{"formula": "RbAlSe2", "sg": "Fddd", "xc": "r2SCAN+rVV10", "conduction-band effective mass [m₀]": 0.29}